Simulation summary

- Y₂Hf₄Ga₃N₃ in Cmcm, (110) facet: r2SCAN work function 3.2 eV
- SrCa₂Be₂ZnSi₃ in Cmcm, (001) facet: LDA work function 1.9 eV
- Ta₃GaGe₄As in C2, (201̄) facet: r2SCAN work function 4.3 eV
- NiIr₃Pt₃Ag₃ in R3̄m, (0001) facet: r2SCAN work function 4.9 eV